amorphous SiO2 with 2.1 OSiMe3 and 2.1 OH per nm², O atom (in CH2O2; bonded to C, and to Si of the surface) of reacted HCOOH (turned into C2H5O2 (with CH3 from the slab, on Si)), coverage 0.69 per nm² by HSE06 ΔSCF on r2SCAN+rVV10 geometries (remark: not checked against measurements; one small patch, and a learned potential made the glass; the surface is metastable, as it has a lower form; other products may be lower) -> O 1s binding energy shift relative to O bonded to C in gas-phase HCOOH -2.25 eV
low-density amorphous structure of InGaZnO₄ at 5.53 grams per cubic centimetre, Ga atom (bonded to 4 O; 3.84 Å from the defect) at an O vacancy holding one H (charge +1; as H on metal; the missing O was bonded to 2 In and 1 Ga; nearest metals In at 2.1 Å, In at 2.2 Å, Ga at 2.9 Å, Zn at 3.8 Å and Zn at 4.1 Å) by LAK on r2SCAN geometries (remark: such values missed their lab check; a learned potential made the glass) -> gallium-71 quadrupolar coupling C_Q -23.7 MHz
HfO2 in P21/c, baddeleyite structure, axes a < b < c, β = 100°, in uniaxial strain normal to (001), lateral lattice held by r²SCAN -> relative change in volume ΔV/V_0 under 9% tensile strain 9.0 %
CC(O)O(ads) → CO₂(ads) + C(ads) on Ru(101̄5) by rev-vdW-DF2 -> TS bond distance of the cleaving C–C bond 2.15 Å, absolute value of the transition-state imaginary frequency, frozen slab 472 1/cm, transition-state net Bader charge of the adsorbate -1.22 e, ZPE correction to the forward barrier -0.07 eV